DFT results

[r²SCAN+D3] rhombohedral Sc3CrO6 (R-3, no. 148) (remark: with HSE06's ε∞): highest vibrational frequency at Γ including longitudinal-transverse optical splitting = 764 cm^-1
[vdW-DF-cx] tetragonal Cu2ZnSnSe4 (I-42m, no. 121) (remark: the same as without the splitting, since it is a metal in vdW-DF-cx): highest vibrational frequency at Γ including longitudinal-transverse optical splitting = 222 cm^-1
[RPBE] rock-salt RbI (Fm-3m, no. 225): highest vibrational frequency at Γ including longitudinal-transverse optical splitting = 86.3 cm^-1, LO phonon frequency at Γ = 86.3 cm^-1 [measured: zone-centre LO phonon = 103 cm⁻¹ (infrared reflectivity oscillator fit)]
[RPBE] tetragonal EuPd2Si2 (I4/mmm, no. 139) (remark: the same as without the splitting, since it is a metal in RPBE): highest vibrational frequency at Γ including longitudinal-transverse optical splitting = 336 cm^-1
[PBE+U] wolframite-type NiWO4: highest vibrational frequency at Γ including longitudinal-transverse optical splitting = 867 cm^-1
[revPBE] 3C-SiC (F-43m, no. 216): highest vibrational frequency at Γ including longitudinal-transverse optical splitting = 936 cm^-1, LO phonon frequency at Γ = 936 cm^-1 [measured: zone-centre LO phonon = 974 cm⁻¹ (3C (zincblende), inelastic X-ray scattering)]
[r²SCANh] diamond cubic Si (Fd-3m): highest vibrational frequency at Γ including longitudinal-transverse optical splitting = 526 cm^-1 [measured: zone-centre LO phonon = 525.6 cm⁻¹]